Computed values

At the DFT (PBEsol) level, Cs2AgBiCl6 double perovskite [Fm-3m] (-2.4% biaxial strain in the (001) plane) shows an energy relative to the unstrained cell of 6.635 meV/atom and a mean in-plane stress, positive in tension of -1.579 GPa.